Q: What does PBEsol (partly with r²SCAN force constants) + T-matrix and Boltzmann transport give for substitutional Mo on the Si site (Mo_Si) in 4H-carborundum (space group P63mc) (1×10²⁰ cm⁻³ neutral defects on silicon k sites in 4H, 2 unpaired spins each, averaged over crystal directions) (remark: the same calculation in r2SCAN missed its lab check; leaves out scattering by the defect's spin or reorientation; from a small supercell, whose images affect the defect strongly)?
A: The κ_L (300 K, defect mass perturbation only) is 183 W/m-K and the LTC at room temperature with the defect modelled solely by changes in interatomic force constants is 231 W/m-K.